Computed values

[r2SCAN] enargite-type copper selenophosphate, copper-site platinum (PtCu) (site 2 of 2), 1 in 12: energy of substitution = 1.24 eV
[rev-vdW-DF2] Sb4Se3 (C2/m), Cl substituting for Se (site 3 of 3), 1 in 18: energy of substitution = -0.27 eV
[HSE06] chalcopyrite cadmium germanium diarsenide, germanium-site sodium (NaGe), 1 in 8 (remark: doubtful: it includes the strain energy of another functional's geometry): energy of substitution = 2.68 eV
[r2SCAN] orthorhombic CuScBaTe₃ (Cmcm), barium-site lanthanum (LaBa), 1 in 6: energy of substitution = 0.85 eV
[SCAN+rVV10] orthorhombic SnSb₃ (Pmm2), antimony-site silicon (SiSb) (next to 2 Sb and 4 Sn), 1 in 24 (remark: doubtful: it includes the strain energy of another functional's geometry): energy of substitution = 1.60 eV
[r2SCAN] hexagonal ZnTa₄C₂P (P-6m2), carbon-site boron (BC), 1 in 8: energy of substitution = -0.09 eV
[MACE-MPA-0 (machine-learned potential)] orthorhombic NiCoSi₄ (Pmmn), cobalt-site aluminum (AlCo), 1 in 4: energy of substitution = 3.44 eV
[PET-OMAD-S (machine-learned potential)] B11 TiAu (P4/nmm), Zr substituting for Au, 1 in 16: energy of substitution = 1.23 eV
[LDA] Ga2AlN2As (Imm2), In substituting for Al, 1 in 5 (remark: doubtful: it includes the strain energy of another functional's geometry): energy of substitution = 1.72 eV
[HSE06] cubic Co₇Hf₄Ge₆ (Im-3m), hafnium-site zirconium (ZrHf), 1 in 8: energy of substitution = -0.14 eV
[SevenNet-l3i5 (machine-learned potential)] rhombohedral AlFeRu₂ (R-3m), iron-site copper (CuFe), 1 in 8: energy of substitution = 1.15 eV
[PBEsol] hexagonal GaPtHf (P-62c), gallium-site tin (SnGa), 1 in 12: energy of substitution = 0.44 eV
[BEEF-vdW] SnGeSi10 (P3m1), As substituting for Si (site 9 of 10), 1 in 40 (remark: doubtful: it includes the strain energy of another functional's geometry): energy of substitution = 0.62 eV
[PET-OMAD-S (machine-learned potential)] triclinic Al₂GaPSb₂ (P1), antimony-site selenium (SeSb) (site 2 of 4), 1 in 8: energy of substitution = -1.01 eV
[AM05] TaSi2 (P3112), Au substituting for Ta, 1 in 9 (remark: doubtful: it includes the strain energy of another functional's geometry): energy of substitution = 3.68 eV
[PET-MAD-S 1.6 (machine-learned potential)] Ca2Rh4NiB4 (Fmmm), Zr substituting for Ca, 1 in 8: energy of substitution = 0.17 eV